Calculated properties

Mn4Fe8Ge3Si (C2/m) by DFT-r2SCAN → calculated density 8.16 g cm⁻³, formation energy with respect to competing phases 143 meV/atom, D(EF) 0.33 per eV per atom
Nb2BN (Cmcm) by DFT-r2SCAN → E_form -1.06 eV atom⁻¹
Ca2AgMn2V3O12 (I41/acd) by r2SCAN+U → calculated energy band gap 2.18 eV
Sb2O2(SeO3) (Aem2) by derived from HSE06, and from the study of self-trapping (r2SCAN+rVV10, with the carrier's self-interaction removed), with any spin-orbit correction → calculated band gap (including any spin-orbit correction) minus the self-trapped electron level depth 0.74 eV
Ba3SrMo4O16 (P1), (10-2) facet by DFT-r2SCAN → surface energy σ 0.52 J/m^2
SrAlSiN3 (P21) by derived from a search for surface states (r2SCAN) (remark: may differ on a face or cut of like energy) → surface-to-bulk band gap ratio (semilocal DFT) 69 %
B27 titanium monosilicide, (110) facet by DFT-PBEsol → surface energy σ 2.10 J/m^2
Zr4AsTe5 (C2/m) by r2SCAN+rVV10 → elongation ratio of the Wulff shape 1.37, equilibrium morphology flatness 1.12, dominant facet family's share of the equilibrium crystal shape (ECS) area 36 %, average surface energy of the equilibrium crystal shape 0.54 J/m^2, formation energy of a 5-nanometer particle -0.986 eV atom⁻¹, sphericity of the equilibrium crystal shape 0.87
CrZr8Si7O32 (I-4) by PBE0 → E_form -3.15 eV atom⁻¹
Sc2RhGa (P4/mmm), (103) facet by r2SCAN+rVV10 → surface energy σ 1.68 J/m^2
MgAl(HAsO4)(AsO4)·2H2O (P21) by DFT-HSE06 → calculated energy band gap 5.73 eV
BiGaO3 (Pcca), against: water by G0W0@r2SCAN → one-shot GW band gap 3.48 eV
Hf2Al3C4 (P63/mmc), neutral C vacancy by DFT-r2SCAN → M_tot(with vacancy) − M_tot(pristine) 0.00 Bohr magnetons
Rh2FeSn (Fm-3m), (111) surface by DFT-r2SCAN → workfunction 4.05 eV
Cr3Ir5 (Amm2) by DFT-r2SCAN → E_form -0.24 eV atom⁻¹
Mg6Ir (Cmcm) by DFT-r2SCAN → calculated density 3.97 g cm⁻³, formation energy with respect to competing phases 42 meV/atom, crystal binding energy relative to isolated atoms 2.68 eV atom⁻¹, D(EF) 0.44 per eV per atom